DFT results

We ran DFT (LDA) on In₈Se₅S₃ (No. 8) (remark: doubtful: it includes the strain energy of another functional's geometry) and found that its E_f is -0.51 eV atom⁻¹.
We ran PET-OMAD-S (machine-learned potential) on SiSn (No. 166) and found that its isotropic shear modulus μ (Hill approximation) is 27.02 GPa, its Young's modulus E in the Hill approximation is 70.04 GPa, its C11 is 98.77 GPa, its C12 is 40.79 GPa, its C13 is 32.96 GPa and its C33 is 104.8 GPa.
When Cd₅S₂Se₂Te (No. 119) (biaxially strained by -0.75% in the (100) plane) is calculated with r2SCANh, the calculated E_gap is 1.47 eV.
We ran PBE+D3(BJ) on Ta₂W₂S₅Se₃ (No. 8) (biaxially strained by +3% in the (100) plane) and found that its longest center-to-vertex distance in the Ta coordination polyhedron is 2.626 Å and its strain perpendicular to the (100) plane is -0.673 %.
We ran PBE+D3(BJ) on MoVSSe₃ (No. 156) and found that its average DOS within approximately ±0.2 eV of the Fermi level is 0.325 states/eV per atom, its spin polarization around the Fermi energy is -43.60 % and its maximum local spin moment is 0.746 Bohr magnetons.
We ran DFT-PBE on ZnGeO₃ (zinc metagermanate) (No. 8) and found that its E_f is -1.41 eV atom⁻¹.
When the scandium gallium nitride Sc₃Ga₂N₅ (No. 12) is calculated with DFT-PBE (remark: doubtful: it includes the strain energy of another functional's geometry), the E_f is -1.09 eV atom⁻¹.
We ran DFT (LDA) on Hf₂SnSiO₈ (No. 35) (remark: doubtful: it includes the strain energy of another functional's geometry) and found that its E_f is -3.07 eV atom⁻¹.